First-principles data

Calculations on boron interfacial diffusion at the coincidence-lattice interface of Ru(0001) against Ti-terminated TiN(111) (16:13 coincidence cell, rotation angle 13.9°, TiN strained by 0.3% and 0.3%) with r²SCAN (remark: this method missed its lab check; an idealized interface) yield a B interstitial migration barrier along [2-1-10] of 2.05 eV and a B interstitial migration barrier along [01-10] of 2.05 eV.

Calculations on B diffusion along the Σ3 (112)[1-10] symmetric tilt grain boundary in bcc W with RPBE (remark: the same calculation in r2SCAN missed its lab check) yield a B interstitial migration barrier along [1-10] of 2.33 eV and a B interstitial migration barrier along [11-1] of 2.67 eV.